In4TeS3 (space group Fmm2) / LDA (remark: doubtful: the cell and its end members may not have kept one structure) / mixing energy relative to InTe and InS in the I4/mcm structure: 27.34 meV/atom